Calculated properties

RPBE run on Os-covered Ru(0001) held at 100 °C under 10 Pa finished: minimum energy change for swapping with a second-layer atom = -0.13 eV, activation energy for OH + H = 0.75 eV
VASP (PBEsol with hybrid band edges) run on CuBr–CuI mixed crystal with 35% CuI and Li impurities at a density of 10^17.5 cm⁻³ (growth conditions: 250 °C, anion share 1) finished: log10 of the hole concentration in cm⁻³ = 17.88, acceptor ionization energy = 0.207 eV, log10 of the compensating charge density in cm⁻³ = 18.27, μ − μ_sat = -0.441 eV
r²SCAN+rVV10 run on TlBO3 in Pnma finished: net magnetization = 0.0 Bohr magnetons per atom
r2SCAN run on Ra3CoScO6 in Aea2 finished: formation energy = -2.6 eV/atom